Simulation summary

trigonal Cs₃GdSb₂O₆ (P3̄m1) / DFT-r2SCAN / field gradient Vzz (Gd) 2.44 ×10²¹ V/m² / field gradient's asymmetry (Gd) 0.00 / quadrupole coupling size (Gd) 74.9 MHz / highest NQR line (Gd) 37.5 MHz / field gradient Vzz (Sb) -29.0 ×10²¹ V/m² / field gradient's asymmetry (Sb) 0.00
rhombohedral Sc₄Ru₃Ge (R3̄m) / DFT-r2SCAN / field gradient Vzz (Ge) -0.34 ×10²¹ V/m² / field gradient's asymmetry (Ge) 0.00 / quadrupole coupling size (Ge) 1.62 MHz / highest NQR line (Ge) 0.271 MHz
tetragonal Sr₂CuO₂(CO₃) (I4̄2m) / r2SCAN+U / field gradient Vzz (Sr) 2.88 ×10²¹ V/m² / field gradient's asymmetry (Sr) 0.73 / quadrupole coupling size (Sr) 21.2 MHz / highest NQR line (Sr) 3.38 MHz / field gradient Vzz (C) 3.29 ×10²¹ V/m² / field gradient's asymmetry (C) 0.00
orthorhombic AuIn₂Se (Cmc2₁) / r2SCAN+rVV10 / field gradient Vzz (Se) 8.14 ×10²¹ V/m² / field gradient's asymmetry (Se) 0.20
monoclinic Eu(SCN)₂ (C2/c) / DFT-r2SCAN / field gradient Vzz (Eu) 12.3 ×10²¹ V/m² / field gradient's asymmetry (Eu) 0.90 / quadrupole coupling size (Eu) 268 MHz / highest NQR line (Eu) 72.1 MHz / field gradient Vzz (C) -3.56 ×10²¹ V/m² / field gradient's asymmetry (C) 0.20
monoclinic Y₈NiSn₂ (C2/m) / DFT-r2SCAN / field gradient Vzz (Ni) 5.42 ×10²¹ V/m² / field gradient's asymmetry (Ni) 0.33 / quadrupole coupling size (Ni) 21.2 MHz / highest NQR line (Ni) 10.8 MHz / field gradient Vzz (Sn) 10.2 ×10²¹ V/m² / field gradient's asymmetry (Sn) 0.20
hexagonal Mg₃RhIn₃Ge₂ (P6̄2m) / DFT-r2SCAN / field gradient Vzz (In) 6.84 ×10²¹ V/m² / field gradient's asymmetry (In) 0.71 / quadrupole coupling size (In) 128 MHz / highest NQR line (In) 20.4 MHz
monoclinic LaY₅Se₆ (C2/m) / DFT-r2SCAN / field gradient Vzz (La) -0.76 ×10²¹ V/m² / field gradient's asymmetry (La) 0.04 / quadrupole coupling size (La) 3.80 MHz / highest NQR line (La) 0.814 MHz
hexagonal CaNi₃PdB (P6/mmm) / DFT-r2SCAN / field gradient Vzz (Ni) -3.07 ×10²¹ V/m² / field gradient's asymmetry (Ni) 0.32 / quadrupole coupling size (Ni) 12.0 MHz / highest NQR line (Ni) 6.12 MHz / field gradient Vzz (Pd) -5.35 ×10²¹ V/m² / field gradient's asymmetry (Pd) 0.00
monoclinic ordered Zr₂Se₂.₅S₀.₅ (C2/m) / DFT-r2SCAN / field gradient Vzz (S) -0.59 ×10²¹ V/m² / field gradient's asymmetry (S) 0.41 / quadrupole coupling size (S) 0.990 MHz / highest NQR line (S) 0.508 MHz
C12H8Cl2MnN4 (P21/c) / r2SCAN+rVV10 / field gradient Vzz (Mn) -1.72 ×10²¹ V/m² / field gradient's asymmetry (Mn) 0.49 / quadrupole coupling size (Mn) 13.7 MHz / highest NQR line (Mn) 3.95 MHz / field gradient Vzz (Cl) -5.11 ×10²¹ V/m² / field gradient's asymmetry (Cl) 0.36
rhombohedral YInTe₂ (R3̄m) / r2SCAN+rVV10 / field gradient Vzz (Te) 4.69 ×10²¹ V/m² / field gradient's asymmetry (Te) 0.00
trigonal NaGaHfCl₆ (P3̄1c) / r2SCAN+rVV10 / field gradient Vzz (Na) 0.21 ×10²¹ V/m² / field gradient's asymmetry (Na) 0.00 / quadrupole coupling size (Na) 0.540 MHz / highest NQR line (Na) 0.270 MHz / field gradient Vzz (Ga) 0.20 ×10²¹ V/m² / field gradient's asymmetry (Ga) 0.00
Ba3PdAg2 (Pnma) / DFT-r2SCAN / field gradient Vzz (Pd) 6.67 ×10²¹ V/m² / field gradient's asymmetry (Pd) 0.30 / quadrupole coupling size (Pd) 106 MHz / highest NQR line (Pd) 31.4 MHz
orthorhombic WCoSi (Pnma) / DFT-r2SCAN / field gradient Vzz (W) 10.8 ×10²¹ V/m² / field gradient's asymmetry (W) 0.95 / field gradient Vzz (Co) 1.07 ×10²¹ V/m² / field gradient's asymmetry (Co) 0.73 / quadrupole coupling size (Co) 10.9 MHz / highest NQR line (Co) 2.20 MHz
cubic FrOs₂O₆ (Fd3̄m) / DFT-r2SCAN / field gradient Vzz (Fr) -8.98 ×10²¹ V/m² / field gradient's asymmetry (Fr) 0.83 / field gradient Vzz (O) 7.60 ×10²¹ V/m² / field gradient's asymmetry (O) 0.39 / quadrupole coupling size (O) 4.71 MHz / highest NQR line (O) 1.37 MHz
monoclinic CuTe₂Se₂ (C2/c) / r2SCAN+rVV10 / field gradient Vzz (Se) -22.7 ×10²¹ V/m² / field gradient's asymmetry (Se) 0.70
tetragonal Yb₂Pd₂Cd (P4/mbm) / DFT-r2SCAN / field gradient Vzz (Pd) 8.61 ×10²¹ V/m² / field gradient's asymmetry (Pd) 0.12 / quadrupole coupling size (Pd) 137 MHz / highest NQR line (Pd) 41.1 MHz / field gradient Vzz (Cd) 11.1 ×10²¹ V/m² / field gradient's asymmetry (Cd) 0.00
monoclinic BaAg₂SnSe₂S₂ (C2) / r2SCAN+rVV10 / field gradient Vzz (Se) 25.8 ×10²¹ V/m² / field gradient's asymmetry (Se) 0.77 / field gradient Vzz (S) 11.3 ×10²¹ V/m² / field gradient's asymmetry (S) 0.75 / quadrupole coupling size (S) 19.0 MHz / highest NQR line (S) 10.4 MHz
orthorhombic NiRuZnAl (Pmmm) / DFT-r2SCAN / field gradient Vzz (Ni) -1.99 ×10²¹ V/m² / field gradient's asymmetry (Ni) 0.18 / quadrupole coupling size (Ni) 7.78 MHz / highest NQR line (Ni) 3.91 MHz / field gradient Vzz (Ru) -2.66 ×10²¹ V/m² / field gradient's asymmetry (Ru) 0.59
monoclinic Ac₂NiSnO₆ (P2₁/c) / r2SCAN+U / field gradient Vzz (Sn) 0.87 ×10²¹ V/m² / field gradient's asymmetry (Sn) 0.68
tetragonal Hf₂CoAl₈ (P4/mmm) / DFT-r2SCAN / field gradient Vzz (Hf) -3.27 ×10²¹ V/m² / field gradient's asymmetry (Hf) 0.00 / quadrupole coupling size (Hf) 266 MHz / highest NQR line (Hf) 57.0 MHz / field gradient Vzz (Co) 2.85 ×10²¹ V/m² / field gradient's asymmetry (Co) 0.00
monoclinic FrTiPo₂ (C2/c) / r2SCAN+rVV10 / field gradient Vzz (Fr) 4.38 ×10²¹ V/m² / field gradient's asymmetry (Fr) 0.77 / field gradient Vzz (Ti) -2.94 ×10²¹ V/m² / field gradient's asymmetry (Ti) 0.02 / quadrupole coupling size (Ti) 17.5 MHz / highest NQR line (Ti) 3.76 MHz
tetragonal SrPd₄Te₂ (P4₂/mnm) / DFT-r2SCAN / field gradient Vzz (Sr) 3.16 ×10²¹ V/m² / field gradient's asymmetry (Sr) 0.64 / quadrupole coupling size (Sr) 23.3 MHz / highest NQR line (Sr) 3.75 MHz / field gradient Vzz (Pd) -1.73 ×10²¹ V/m² / field gradient's asymmetry (Pd) 0.05
monoclinic Na₄Ni₃MnO₈ (C2/m) / r2SCAN+U / field gradient Vzz (Mn) -2.09 ×10²¹ V/m² / field gradient's asymmetry (Mn) 0.35 / quadrupole coupling size (Mn) 16.6 MHz / highest NQR line (Mn) 4.88 MHz
Y2NiZn3 (Pmm2) / DFT-r2SCAN / field gradient Vzz (Ni) 5.40 ×10²¹ V/m² / field gradient's asymmetry (Ni) 0.07 / quadrupole coupling size (Ni) 21.1 MHz / highest NQR line (Ni) 10.6 MHz
trigonal YCrPaO₆ (P312) / DFT-r2SCAN / field gradient Vzz (O) 4.96 ×10²¹ V/m² / field gradient's asymmetry (O) 0.23 / quadrupole coupling size (O) 3.07 MHz / highest NQR line (O) 0.912 MHz
monoclinic MnCo₃B₄ (Pm) / DFT-r2SCAN / field gradient Vzz (Mn) -2.30 ×10²¹ V/m² / field gradient's asymmetry (Mn) 0.06 / quadrupole coupling size (Mn) 18.3 MHz / highest NQR line (Mn) 5.50 MHz
Nb6Ni16Ge7 (Fm-3m) / DFT-r2SCAN / field gradient Vzz (Nb) 3.85 ×10²¹ V/m² / field gradient's asymmetry (Nb) 0.00 / quadrupole coupling size (Nb) 29.8 MHz / highest NQR line (Nb) 4.97 MHz
LaY2HfN4 (P2/m) / DFT-r2SCAN / field gradient Vzz (La) -14.3 ×10²¹ V/m² / field gradient's asymmetry (La) 0.15 / quadrupole coupling size (La) 71.2 MHz / highest NQR line (La) 15.2 MHz / field gradient Vzz (Hf) -12.7 ×10²¹ V/m² / field gradient's asymmetry (Hf) 0.31
K4Ru2OCl10 (I4/mmm) / r2SCAN+rVV10 / field gradient Vzz (Ru) 7.78 ×10²¹ V/m² / field gradient's asymmetry (Ru) 0.00 / quadrupole coupling size (Ru) 86.5 MHz / highest NQR line (Ru) 26.0 MHz / field gradient Vzz (O) -1.32 ×10²¹ V/m² / field gradient's asymmetry (O) 0.00
monoclinic Ac₂FeSnO₆ (P2₁/c) / r2SCAN+U / field gradient Vzz (Fe) 16.8 ×10²¹ V/m² / field gradient's asymmetry (Fe) 0.18 / field gradient Vzz (Ac) -24.4 ×10²¹ V/m² / field gradient's asymmetry (Ac) 0.64 / field gradient Vzz (Sn) 2.67 ×10²¹ V/m² / field gradient's asymmetry (Sn) 0.53